Simulation summary

Within r2SCAN+rVV10, an ultrathin sheet of Pb5S2I6 [No. 12] (1 layer thick) is found to have a computed VBM–CBM gap of 2.66 eV. Experimentally, bulk Pb5S2I6 (C2/m) has an optical gap of 2.0 eV (single crystal, 298 K, approximate value, reflectance).

H substituting for F in a sheet of UO2F2 (1 in 14) was studied in HISS, where its computed maximum gap around the Fermi energy equals 5.606 eV and its computed energy gap between occupied and unoccupied states equals 5.606 eV.

Within HSE06, KTe(11-20) [No. 194] (11.1 Å slab) is found to have a computed E_g (direct) of 1.614 eV.

A neutral Cu_i center in GaHg2CuTe4 [No. 82] (32-atom supercell, elemental reference states) was studied in HSE06 (remark: doubtful: it includes the strain energy of another functional's geometry), where its E_f equals 1.47 eV.

Al5N2PSbAs [No. 8] was studied in PBEsol (remark: doubtful: the cell and its end members may not have kept one structure), where its formation energy referenced to the Imm2 phases of Al5N2PAs2 and Al5N2PSb2 equals 11.48 meV atom⁻¹.

Within MACE-MPA-0 (machine-learned potential), CuGdO3 [No. 62] is found to have a volume per atom of 12.2 Å3/atom.

Zn5VHf6(010) [No. 65] (13.9 Å slab) was studied in PBEsol, where its E_surf equals 1.80 J/m².

NbTa3P4 [No. 8] was studied in r2SCAN, where its enthalpy of formation equals -0.68 eV per atom.

Within HSE06, an Al_Ge center in In2NiGeO6 [No. 146] (substituted fraction x = 1/4) is found to have a computed maximum gap around the Fermi energy of 2.669 eV, a computed energy gap between occupied and unoccupied states of 0.000 eV, a net magnetic moment of the simulation cell (spin only) of 7 μB and a largest atomic spin magnetic moment of 1.743 μB.

The (100) surface of HfNb2Mo8 [C2/m] (7.8 Å film) was studied in rev-vdW-DF2, where its electron work function equals 4.25 eV.

A neutral W_Nb center (site 4 of 6) in RhWNb14 [No. 65] (32-atom simulation cell) was studied in HSE06, where its DOS near E_F (about ±0.4 eV) equals 0.865 states/eV per atom.

Within MS-PBEl, a neutral Nb_i center in W3NbS3Se5 [No. 6] (24-atom simulation cell) (remark: doubtful: the cells may differ in a second way, such as a distortion that only some of them made, so their differences needn't come from the stated change) is found to have a DOS near E_F (about ±0.4 eV) of 0.286 states/eV per atom.